compound; space group; case; method; remark; result
ordered MgSe0.5S0.5; P-4m2; -; ensemble Monte Carlo (on r2SCAN's valleys corrected by HSE06); -; electron drift velocity v_d at E = 100 kV/cm 1.36 10⁷ cm/s
InAlP2; I-42d; -; ensemble Monte Carlo (on r2SCAN's valleys corrected by HSE06); -; electron drift velocity v_d at E = 100 kV/cm 1.14 10⁷ cm/s
SrCdOS; P63mc; bands: hse06, direction: fastest, kelvin: 300, field: 100, length: 50, height: 1.13; ensemble Monte Carlo (on r2SCAN's valleys corrected by HSE06, with an input set by hand); with an input chosen by hand; "electron drift velocity v_d at E = 100 kV/cm 1.24 10⁷ cm/s; average electron energy at 100 kV/cm 0.076 eV; average electron velocity over the first 50 nm at 100 kV/cm 1.15 10⁷ cm/s; Monte Carlo electron mobility along the field 190 cm2/V·s"
BeSiSe3; Cc; bands: hse06, direction: fastest, kelvin: 300, field: 100, length: 50; ensemble Monte Carlo (on r2SCAN's valleys corrected by HSE06); with couplings borrowed from higher states; "electron drift velocity v_d at E = 100 kV/cm 1.45 10⁷ cm/s; average electron energy at 100 kV/cm 0.072 eV; average electron velocity over the first 50 nm at 100 kV/cm 1.39 10⁷ cm/s; Monte Carlo electron mobility along the field 280 cm2/V·s"
ordered BeSn0.5Ge0.5P2; I-4; -; ensemble Monte Carlo (on r2SCAN's valleys corrected by HSE06); with couplings borrowed from higher states; electron drift velocity v_d at E = 100 kV/cm 1.06 10⁷ cm/s